HSE06 hybrid DFT predicts that a vacancy of Si in α-quartz SiO2 (P3221) (charge -3, spin 1/2, about C1 symmetry, nucleus: Si with 4 O at 1.61 to 1.64 Å, 1.61 Å from the atom with the most spin) (remark: HSE06, which gave the structure, may spread the hole too far; the isotropic part lacks core polarization) has a ²⁹Si Fermi contact term of 37.6 MHz and a ²⁹Si anisotropic hyperfine parameter b (with A∥ = a + 2b) of -1.80 MHz.